{"formula": "Ca2 Fe1 Ga4 Ir3", "sg": "P-4m2, No. 115", "xc": "r2SCAN meta-GGA", "Ga 4p electron count per atom (filled states)": 2.3, "centroid of the occupied Ga 4p PDOS (E_F = 0) [eV]": -3.32}
{"formula": "Al2 Co1 Sc1", "sg": "Cmcm, No. 63", "xc": "r2SCAN meta-GGA", "g(E_F) [per eV per atom]": 0.68}
{"formula": "Hf3CSb", "sg": "Cmcm", "xc": "r2SCAN meta-GGA", "single-crystal elastic constant C11 [GPa]": 260, "single-crystal elastic constant C12 [GPa]": 105, "single-crystal elastic constant C13 [GPa]": 103, "single-crystal elastic constant C22 [GPa]": 185, "single-crystal elastic constant C23 [GPa]": 121, "single-crystal elastic constant C33 [GPa]": 301}
{"formula": "InGaS2", "sg": "C2/c", "xc": "r²SCAN+rVV10 shifted to the HSE06 gap", "n(0)": 2.97, "ion-clamped dielectric constant": 8.84, "refractive index at 589 nm": 2.89, "double refraction at long wavelengths": 0.777, "Δn(589 nm)": 0.033, "energy at which direct absorption first reaches 1 per micrometre [eV]": 1.53}
{"formula": "Ag1 Ge4 La2 Pt3", "sg": "P-4m2, No. 115", "xc": "r2SCAN meta-GGA", "NN Pt–Ge separation [Å]": 2.49, "NN Ag–Ge separation [Å]": 2.61, "NN La–Ge separation [Å]": 3.32}
{"formula": "Au2 S3 Sn1", "sg": "Cmc21, No. 36", "xc": "r²SCAN+rVV10", "Au 5d electron count per atom (filled states)": 9.6, "occupied Au 5d band center relative to the valence band maximum [eV]": -2.98, "Sn 5s electron count per atom (filled states)": 1.2, "occupied Sn 5s band center relative to the valence band maximum [eV]": -8.79, "Sn 5p electron count per atom (filled states)": 2.0, "S 3p electron count per atom (filled states)": 4.6}
{"formula": "Au1 Ca1 P1", "sg": "P63/mmc, No. 194", "xc": "r2SCAN meta-GGA", "lightness in the CIE L*a*b* color space": 74, "CIELAB red-green coordinate a*": -1, "CIE b*": 5, "C*_ab": 5}
{"formula": "Pt2 Sc1 Si3", "sg": "C2/m, No. 12", "xc": "r2SCAN meta-GGA", "single-crystal elastic constant C11 [GPa]": 264, "single-crystal elastic constant C12 [GPa]": 121, "single-crystal elastic constant C13 [GPa]": 108, "single-crystal elastic constant C22 [GPa]": 253, "single-crystal elastic constant C23 [GPa]": 147, "single-crystal elastic constant C33 [GPa]": 221}